Simulation summary

Task: estimate the r²SCAN result for HfGeSi(021) (Cmcm) (remark: on (021), next to Ge, Hf and Si).
Answer: energy of dissociatively adsorbed H2 with adjacent fragments, using the r²SCAN functional 0.25 eV

Task: estimate the r²SCAN result for the (110) surface of MoMn2FeSn8 (P422) (remark: on the second side of (110), next to Mn and Mo).
Answer: energy of dissociatively adsorbed H2 with adjacent fragments, using the r²SCAN functional -1.07 eV

Task: estimate the r²SCAN result for the (111) surface of MgNi3N (Pm-3m) (remark: on (111), next to Mg and Ni).
Answer: energy of dissociatively adsorbed H2 with adjacent fragments, using the r²SCAN functional -1.48 eV

Q: What does r²SCAN give for the (11-23) surface of Ti9O2N4 (P-3c1) (remark: on (11−23), next to Ti)?
A: The energy of dissociatively adsorbed H2 with adjacent fragments, using the r²SCAN functional is -2.02 eV.

Q: What does r²SCAN give for Ba7Nb6O21(0001) (R-3m) (remark: on (0001), next to Nb and O)?
A: The energy of dissociatively adsorbed H2 with adjacent fragments, using the r²SCAN functional is 1.78 eV.

Q: What does r²SCAN give for the (31-1) surface of Mn2Pt2Cu3 (C2/m) (remark: on (31−1), next to Cu, Mn and Pt)?
A: The energy of dissociatively adsorbed H2 with adjacent fragments, using the r²SCAN functional is -0.58 eV.

Q: What does r²SCAN give for Rh4PdCu4Zn7Ge2(109) (P4/mmm) (remark: on (109), next to Rh and Zn)?
A: The energy of dissociatively adsorbed H2 with adjacent fragments, using the r²SCAN functional is -0.66 eV.

Task: estimate the r²SCAN result for ordered Mg1.5Cd0.5RhCuSb2(001) (P-4m2) (remark: on the first side of (001), next to Cu and Mg).
Answer: energy of dissociatively adsorbed H2 with adjacent fragments, using the r²SCAN functional -0.56 eV

Q: What does r²SCAN give for W5ReSi12(001) (Cmme) (remark: on (001), next to Re)?
A: The energy of dissociatively adsorbed H2 with adjacent fragments, using the r²SCAN functional is -0.53 eV.

Q: What does r²SCAN give for the (001) surface of YbPtGaAl (Pnma) (remark: on (001), nearest to Al and Ga)?
A: The energy of dissociatively adsorbed H2 with adjacent fragments, using the r²SCAN functional is -0.93 eV.

Task: estimate the r²SCAN result for Ti6V4Fe3Ir3Bi2(001) (I-4m2) (remark: on (001), next to Ti and V).
Answer: energy of dissociatively adsorbed H2 with adjacent fragments, using the r²SCAN functional 0.60 eV

Q: What does r²SCAN give for the (100) surface of MgAgSb (F-43m) (remark: on (100), nearest to Ag and Sb)?
A: The energy of dissociatively adsorbed H2 with adjacent fragments, using the r²SCAN functional is 0.48 eV.